At the r2SCAN meta-GGA level, the (101̄1) facet of MoSn₂ [#180] shows an adsorption energy of H2O by r2SCAN of -0.54 eV, an adsorption energy of NH3 by r2SCAN of -0.93 eV and an adsorption energy of H2O less that of NH3 by r2SCAN of 0.392 eV.

At the r2SCAN meta-GGA level, Zr₂CuAl₅ [#139] shows a density of 4.77 g/cm³, an energy above competing phases of 19 meV/atom, a cohesive energy of 4.66 eV/atom and a states at Fermi level of 0.26 per eV per atom.

At the r2SCAN+rVV10 level, 3R-Nb₂CS₂ shows a shear modulus of 48 GPa and a Young's modulus of 119 GPa.

At the r2SCAN+D4 level, PtTe [#166] shows an exfoliation energy without the dispersion term of 18.7 meV/Å².

According to DD-r2SCANH with spin-orbit coupling, BaSnS₃ [#62] has an excess of the least direct gap over the band gap by DD-r2SCANH of 0.23 eV.

At the r2SCAN+rVV10 level, Sn₃SbAs₂ [#164] shows a mean surface energy of the equilibrium shape of 0.548 J/m², a flatness of the equilibrium shape of 1, an elongation of the equilibrium shape of 1.03, a sphericity of the equilibrium shape of 0.91 and a formation energy of a 5 nm particle of 0.066 eV per atom.

At the r2SCAN meta-GGA level, CdIn₄As₄Se [#160] shows a net magnetic moment of 0.00 μB per atom.

According to r2SCAN meta-GGA, the (310) surface of Mn3Co4Ge [Im-3m] has a surface energy of 2.21 J/m².